Computed values

formula	functional	remark	log10 of the rate constant of the forward reaction in s⁻¹ at 200 °C	log10 of the rate constant of the forward reaction in s⁻¹ at 300 °C	log10 of the rate constant of the forward reaction in s⁻¹ at 400 °C	log10(k_rev/s⁻¹) at 300 °C, per site at unit coverages
surface decomposition of TiHCl3* to TiCl3* + H* on the Al termination of Al3Ti(110)	harmonic transition-state theory on rev-vdW-DF2	this method missed its lab check on barriers	6.2	7.6	8.5	10.3